{"formula": "monoclinic Ga2O3", "case": "Br_O center, on the 4i site with 3 Ga neighbours at a mean 1.91 Å", "xc": "r²SCAN with HSE06 band edges + a hydrogenic model with r²SCAN's band mass", "remark": "the host's gap may be too narrow; this method missed its lab check", "(+1/0) donor level above the valence band [eV]": 4.17, "(+1/0) donor level below the conduction band [eV]": 0.03}
{"formula": "nickel silicide (Ni3Si)", "sg": "Pm-3m", "case": "migration of the fluorine interstitial", "xc": "PBEsol on rescaled r²SCAN geometries", "remark": "not checked against measurements", "classical energy barrier to three-dimensional migration (no ZPE) [eV]": 0.94, "ZPE-corrected 3D migration barrier (ZPE from r2SCAN) [eV]": 0.91}
{"formula": "bare TiN(100)", "case": "reaction HfCp2Cl2 → C10H9Cl2Hf* + H* (by C-H scission, with the H going to the surface's N; HfCp2Cl2 = dichlorobis(cyclopentadienyl)hafnium), 1.16 nm² cell", "xc": "r²SCAN+rVV10", "H–N separation at the saddle point for the bond that forms [Å]": 1.33, "dTS(C–H) of the bond cleaved in the reaction [Å]": 1.37, "TS imaginary frequency (lower bound) [cm^-1]": 1240}
{"formula": "sinoite (Si2N2O)", "case": "H_i center, in the lowest form on its migration path", "xc": "DFT (PBEsol)", "remark": "a rival form or path lies close; not checked against measurements", "P_min (q = +1, EF at VBM), lowest principal value of the elastic dipole tensor Pij (P > 0 for expansion) [eV]": -5.3, "middle of the three eigenvalues of the elastic dipole P, charge state q = +1, Fermi level pinned at the VBM, P > 0 for expansion [eV]": -3.6, "highest principal component of the elastic dipole tensor, P_max (charge state +1, Fermi level at the valence band maximum, positive for expansion of the host) [eV]": -2.5}
{"formula": "amorphous phase of InGaZnO4 (3 K/ps quench)", "case": "O atom (bonded to 3 Ga and 1 Zn; 3.45 Å from the defect) at an O vacancy holding one H (charge -1; as H on metal; the missing O was bonded to 2 In and 1 Ga; nearest metals Ga at 1.7 Å, In at 1.8 Å, In at 2.2 Å, Ga at 3.3 Å and Zn at 3.5 Å)", "xc": "LAK on r²SCAN geometries", "remark": "such values missed their lab check; a learned potential made the glass; it may ionize in a larger cell; metals trap two of the electrons, and in HSE06 such forms are almost never as stable as charge +1", "C_Q(¹⁷O) [MHz]": 2.09}
{"formula": "bare Au(111)", "case": "ordered monolayer of the thiol C12H26S (R-SH → RS* + ½ H2, R = dodecyl), 5.49 molecules per nm², 2 per cell", "xc": "r²SCAN+rVV10 on rev-vdW-DF2 geometries", "remark": "not checked against measurements; without the metal adatoms that real thiolates bind; without the herringbone reconstruction", "energy of reaction per attached molecule starting from the unfunctionalised substrate and the gas (negative if downhill) [eV]": -1.43}
{"formula": "gas-phase reaction YCp3(NHMe2) → YCp3 + HNMe2", "xc": "CCSD(T)//PBE0-D3(BJ)", "remark": "not checked against measurements", "bond-breaking enthalpy at 298 K [kJ/mol]": 80.5}
{"formula": "polar dissociation of an isolated Mo(CO)3(NH3) molecule to Mo(CO)2(NH3)⁻ and CO⁺ by electron impact", "xc": "r²SCAN-D4//ωB97X-D3(BJ)", "remark": "not checked against measurements", "0 K thermochemical threshold energy [eV]": 15.90}
{"formula": "AlN(10-10) slab with a single H adsorbed on every top-layer N and a single NH2 on every top-layer Al", "case": "band of the symmetric C-H stretch of CH3 bonded to N (5 modes per cell) at the reacting site after the step N-H* + Hf(NMe2)4 → N-Hf(NMe2)3* + HNMe2, 0.9 nm² cell", "xc": "DFT (PBEsol)", "remark": "the product may have lower forms", "intensity-weighted band centre (harmonic) [cm^-1]": 2819}
{"formula": "clean (2 × 1) Si(001) surface", "case": "band of the antisymmetric Sn-H stretch of SnH3 bonded to Si (one mode per cell) at the reacting site after the step SnH4(g) → SnH3* + H* (at the two atoms of one dimer (bare Si and bare Si)), 2.4 nm² cell", "xc": "r²SCAN+rVV10", "remark": "the product may have lower forms", "vibrational frequency in the harmonic approximation [cm^-1]": 1921, "anharmonic frequency (Morse estimate) [cm^-1]": 1857, "harmonic frequency ω of the deuterated analog (D for H) [cm^-1]": 1366}
{"formula": "the reaction CCO* → C2* + O* on Ni(111)", "xc": "rev-vdW-DF2", "dTS(C-O), breaking bond [Å]": 1.77, "magnitude of the imaginary frequency at the transition state in the rigid-slab approximation [cm^-1]": 508, "transition-state net Bader charge of the adsorbate [e]": -1.33, "ZPE difference between transition state and initial state [eV]": -0.09}
{"formula": "gas-phase dissociation triazole → C2H2N3 (SMILES C1=NC=N[N]1) + H", "case": "parent molecule: 1,2,4-triazole", "xc": "CCSD(T)//ωB97X-D3(BJ)", "remark": "not checked against measurements", "ΔE_diss(0 K) [eV]": 4.62}
{"formula": "F-loss channel forming SSF⁻ in DEA to gaseous S2F2", "case": "parent molecule: disulfur difluoride", "xc": "ωB97M-V//ωB97X-D3(BJ)", "remark": "not checked against measurements", "0 K thermochemical threshold energy [eV]": 1.26}
{"formula": "the gas-phase dissociative ionization e⁻ + OsOCl2 → OsOCl⁺ + Cl + 2 e⁻", "xc": "r²SCAN-D4//ωB97X-D3(BJ)", "remark": "not checked against measurements; includes a large, rough spin-orbit shift; a ground state's spin is unsure", "0 K thermochemical threshold energy [eV]": 12.99}
{"formula": "hydroxylated α-cristobalite SiO2(101) (single silanols, 4.9 OH/nm²)", "case": "C atom (in C6H19BHfN3O2; bonded to 3 H and N; one of 6 alike) of the adsorbed product of the step B-O-H* + Hf(NMe2)4 → B-O-Hf(NMe2)3* + HNMe2 (earlier: BCl3 binds at O-H and loses Cl as HCl, then H2O replaces the grafted group's Cl with OH, releasing HCl (twice)), coverage 0.61 per nm²", "xc": "HSE06 ΔSCF on r²SCAN+rVV10 geometries", "remark": "its lab check passed, but had no case like this; the product may have lower forms", "BE(C 1s) relative to E_vac of the surface prior to adsorption (single-line experimental calibration) [eV]": 290.77}
{"formula": "formation of SiH(OH)(GeH3)(SiH3) and SiH4 from H2O and SiH(GeH3)(SiH3)2 in aqueous solution", "case": "undissociated molecules at 1 mol/L in pure water, no explicit solvent", "xc": "DLPNO-CCSD(T)/CBS//B3LYP-D4 plus ωB97M-V/SMD solvation", "remark": "checked against only a few measurements", "ΔrG(25 °C) [kJ/mol]": -54.7}